DFT results

According to r2SCAN, a Ga atom (bonded to 4 O; 3.87 Å from the defect) at an O vacancy (charge +2; the missing O was bonded to 2 Ga and 1 Zn; nearest metals Ga at 2.3 Å, Zn at 2.4 Å, Ga at 2.4 Å, Ga at 3.1 Å and In at 3.5 Å) in amorphous InGaZnO4 (a-InGaZnO4) (remark: not checked against measurements; a learned potential made the glass; without the cell's charged background, about 0.2 eV higher per unit of positive charge; with the core hole its sign may differ) has a Ga 1s binding energy shift in the initial-state approximation, relative to the Ga mean in the pristine film of -0.03 eV and a Ga 1s BE shift (initial state only, same atom, defective minus pristine) of 0.07 eV.